DFT results

Within DFT-r2SCAN, Na2InAlTe4 [I-4, tetragonal] is found to have a cell volume per atom of 35.9 Å³/atom.
Within DFT-r2SCAN, Be2SnPbAs4 [I-4] is found to have a ΔE_f of -0.19 eV per atom.
GdAlH6 [R-3m] (on the lattice of PrAlH6) was studied in PBEsol+SOC, where its net spin moment equals 0.87 Bohr magnetons per atom.
Within vdW-DF3-opt2, Ge3S2Te4 [P3m1, trigonal] (at 2 GPa) is found to have a cell volume per atom of 23.6 Å³/atom.
Sn2SSeTe2 [P2, monoclinic] was studied in DFT-r2SCAN (remark: doubtful: it includes the strain energy of another functional's geometry), where its E − E(C2 order, 100% unlike pairs) equals 0.677 meV/atom.
Within vdW-DF3-opt2, TlPb2F5 [I4/mmm, tetragonal] (on the lattice of CsPb2F5) is found to have an elastic stiffness coefficient c33 of 22.41 GPa, an elastic stiffness coefficient c44 of 3.52 GPa and a Poisson's ratio (Voigt–Reuss–Hill average) of 0.307.
Na3AsS4 [I-42m, tetragonal] (on the lattice of Ag3AsS4) was studied in evGW@r2SCAN, where its calculated lowest direct band-gap energy E_dir equals 5.423 eV.
Within DFT-r2SCAN, NbPt5Zn2 [I4/mmm, tetragonal] (-1% biaxial strain in the (001) plane) is found to have a unit cell dimension a of 3.926 Å, a c-axis lattice parameter of 15.45 Å, a D_calc of 16.72 g/cm^3, a mean nearest-neighbour distance of 2.697 Å, a smallest first-neighbour distance of zinc of 2.670 Å and a longest Zn–neighbour distance in the first coordination sphere of 2.779 Å.
TaNbAu6Zn4 [P4/mmm] (at 5 GPa) was studied in PET-OMat-S (machine-learned potential), where its cell volume per atom equals 16.1 Å³/atom.
Within r2SCAN+D3(BJ), C16H4F6P2O2 [P-1, triclinic] is found to have a calculated lowest direct band-gap energy E_dir of 1.664 eV.
LaCrO3 [R-3c] was studied in r2SCAN+rVV10, where its net spin moment equals 0.00 Bohr magnetons per atom.
Within PBEsol+D3(BJ)-ATM, Hg7Al [Fm-3m] is found to have a density of electronic states g(E) within roughly 0.2 eV on either side of the Fermi level of 0.301 states/eV per atom.